Calculations on Sr2Ag2ZrSe2S3 [C2/m] with DFT-HSE06 yield a density of 5.144 g/cm³, a mean distance to the nearest neighbour of 2.669 Å, a lattice constant a of 13.20 Å, a lattice constant b of 3.923 Å, a lattice constant c of 10.53 Å and a β of the conventional cell of 119.2 °. With DFT-HSE06, we obtain for RbAgAu2Se2 [C2/m] a density of 6.340 g/cm³, a mean distance to the nearest neighbour of 2.657 Å, a lattice constant a of 10.15 Å, a lattice constant b of 6.449 Å, a lattice constant c of 5.974 Å and a β of the conventional cell of 93.60 °. Calculations on Zn2CdS2Se [Cmc21] with DFT-r2SCAN yield a density of 4.787 g/cm³, a mean distance to the nearest neighbour of 2.391 Å, a lattice constant a of 12.04 Å, a lattice constant b of 6.886 Å, a lattice constant c of 6.465 Å and a mean distance from Zn to its 4 nearest neighbours of 2.368 Å. With DFT-r2SCAN, we obtain for CGe3 [Pmmn] a density of 5.619 g/cm³, a mean distance to the nearest neighbour of 2.023 Å, a lattice constant a of 3.602 Å, a lattice constant b of 7.265 Å, a lattice constant c of 5.192 Å and a mean distance from Ge to its nearest neighbour of 2.033 Å.